Simulation summary

| Crystal | Functional | Remark | Result |
|---|---|---|---|
| gas-phase reaction Pb(OiPr)4 → Pb(OH)(OiPr)3 + propene | PBE0-D3(BJ) | not checked against measurements | reaction enthalpy at 298 K 77.4 kJ/mol; reaction entropy at 298 K and 1 bar 209 J/(mol K) |
| gas-phase reaction PH2(NEtMe) → PH3 + MeN=CHMe | ωB97M-V//PBE0-D3(BJ) | not checked against measurements | reaction enthalpy at 298 K 59.7 kJ/mol; Gibbs energy of reaction at 298 K and 1 bar 14 kJ/mol; Gibbs energy of reaction at 500 K and 1 bar -18 kJ/mol; Gibbs energy of reaction at 700 K and 1 bar -50 kJ/mol |